First-principles data

formula  case  functional  remark  result
In-Ga-Zn oxide (amorphous, 4:2:3 metal atomic ratio)  In atom (bonded to 6 O; 3.95 Å from the defect) at interstitial H (charge +1; as a hydroxyl; nearest metals In at 2.6 Å, In at 2.6 Å, In at 2.7 Å, Ga at 2.8 Å and In at 3.0 Å)  r²SCAN  such values missed their lab check, which had only other elements; a learned potential made the glass  ¹¹⁵In C_Q -168 MHz; quadrupolar asymmetry parameter ηQ 0.02
amorphous InGaZnO4 (cooled at 270 K/ps)  In atom (bonded to 5 O at 2.03 to 2.42 Å), defect-free, quenched sample 3  r²SCAN with semicore states  such values missed their lab check, which had only other elements; a learned potential made the glass  ¹¹⁵In C_Q 260 MHz
In-Ga-Zn oxide (amorphous, 3:1:2 metal atomic ratio)  In atom (bonded to 6 O; to 5 O without the defect; 2.71 Å from the defect) at interstitial H (charge +1; as a hydroxyl; nearest metals In at 2.6 Å, In at 2.6 Å, In at 2.7 Å, In at 3.1 Å and In at 3.3 Å)  HSE06 on r²SCAN geometries  such values missed their lab check, which had only other elements; a learned potential made the glass  ¹¹⁵In C_Q 153 MHz
In-Ga-Zn oxide (amorphous, 3:1:1 metal atomic ratio)  In atom (bonded to 6 O at 2.10 to 2.51 Å), quenched structure 2, no defects  r²SCAN with semicore states  such values missed their lab check, which had only other elements; a learned potential made the glass  ¹¹⁵In C_Q -255 MHz
In-Ga-Zn oxide (amorphous, 1:1:2 metal atomic ratio)  In atom (bonded to 5 O; 2.53 Å from the defect) at interstitial H (charge -1; as a hydroxyl; nearest metals In at 2.5 Å, In at 2.6 Å, In at 2.8 Å, Zn at 2.8 Å and Ga at 3.0 Å)  LAK on r²SCAN geometries  such values missed their lab check, which had only other elements; a learned potential made the glass; metals trap two of the electrons, and in HSE06 such forms are almost never as stable as charge +1; includes a lasting rearrangement of the glass  ¹¹⁵In C_Q 173 MHz
In-Ga-Zn oxide (amorphous, 2:2:1 metal atomic ratio)  In atom (neighbours O at 2.15, 2.18, 2.18, 2.18 and 2.31 Å; H at 1.89 Å; nearest metal Ga at 3.02 Å; 1.89 Å from the defect) at interstitial H (charge -1; as H on metal; nearest metals In at 1.9 Å, In at 1.9 Å, Zn at 3.0 Å, Ga at 3.3 Å and In at 3.4 Å)  r²SCAN  such values missed their lab check, which had only other elements; a learned potential made the glass; usually not the lowest form at this charge  ¹¹⁵In C_Q 101 MHz; quadrupolar asymmetry parameter ηQ 0.29
In-Ga-Zn oxide (amorphous, 1:3:6 metal atomic ratio)  In atom (bonded to 5 O; 3.63 Å from the defect) at interstitial H (charge +1; as a hydroxyl; nearest metals Ga at 2.4 Å, Zn at 2.6 Å, Zn at 2.7 Å, Zn at 2.8 Å and Ga at 3.2 Å)  LAK on r²SCAN geometries  such values missed their lab check, which had only other elements; a learned potential made the glass  ¹¹⁵In C_Q 224 MHz
In-Ga-Zn oxide (amorphous, 2:1:1 metal atomic ratio)  In atom (bonded to 5 O; to 6 O without the defect; 2.47 Å from the defect) at an O vacancy holding one H (charge +1; as H on metal; the missing O was bonded to 4 In; nearest metals In at 2.0 Å, In at 2.3 Å, In at 2.5 Å, In at 2.7 Å and In at 3.6 Å)  HSE06 on r²SCAN geometries  such values missed their lab check, which had only other elements; a learned potential made the glass  ¹¹⁵In C_Q 363 MHz
In-Ga-Zn oxide (amorphous, 2:3:1 metal atomic ratio)  In atom (neighbours O at 2.04, 2.16, 2.24, 2.28 and 2.39 Å; nearest metal Zn at 3.24 Å; 3.01 Å from the defect) at interstitial H (charge +1; as a hydroxyl; nearest metals Ga at 2.6 Å, In at 2.6 Å, Ga at 2.7 Å, In at 2.8 Å and In at 3.0 Å)  LAK on r²SCAN geometries  such values missed their lab check, which had only other elements; a learned potential made the glass  ¹¹⁵In C_Q 262 MHz; quadrupolar asymmetry parameter ηQ 0.13
In-Ga-Zn oxide (amorphous, 10:1:1 metal atomic ratio)  In atom (bonded to 4 O; to 5 O without the defect; 2.54 Å from the defect) at an O vacancy (charge +2; the missing O was bonded to 4 In; nearest metals In at 2.1 Å, In at 2.4 Å, In at 2.6 Å, In at 2.6 Å and Zn at 3.4 Å)  r²SCAN  such values missed their lab check, which had only other elements; a learned potential made the glass  ¹¹⁵In C_Q -279 MHz; quadrupolar asymmetry parameter ηQ 0.26
amorphous InGaO_x (In/Ga = 3/1)  In atom (bonded to 6 O; 3.76 Å from the defect) at an O vacancy holding two H (charge +2; as one H on metal and a hydroxyl; the missing O was bonded to 3 In; nearest metals In at 1.8 Å, In at 2.2 Å, In at 2.3 Å, In at 3.7 Å and In at 3.7 Å)  HSE06 on r²SCAN geometries  such values missed their lab check, which had only other elements; a learned potential made the glass  ¹¹⁵In C_Q 198 MHz
amorphous In-Ga-Zn oxide (In:Ga:Zn = 1:4:1)  In atom (bonded to 6 O; 2.25 Å from the defect) at an O vacancy holding one H (charge +1; as H on metal; the missing O was bonded to 1 In and 2 Ga; nearest metals Ga at 1.7 Å, Ga at 1.9 Å, In at 2.2 Å, Ga at 3.4 Å and In at 3.4 Å)  r²SCAN  such values missed their lab check, which had only other elements; a learned potential made the glass; the sign means little, as η is near 1  ¹¹⁵In C_Q 171 MHz; quadrupolar asymmetry parameter ηQ 0.99